crystal & case & method & remark & binding energy (positive if bound) relative to a free S atom (Fermi level at the VBM of amorphous InGaZnO4) [eV] & binding energy (positive if bound) relative to a free S atom (Fermi level at mid-gap of amorphous InGaZnO4) [eV] \\
\hline
S-decorated O vacancy near the interface of amorphous SiO₂ on amorphous InGaZnO₄ & z = 1.2 Å into amorphous InGaZnO₄, with z = 0 at interface 2 & HISS & one site in one model; includes a wider rearrangement of the stack; a lower structure may be missing; not checked against measurements & -0.63 & 2.93 \\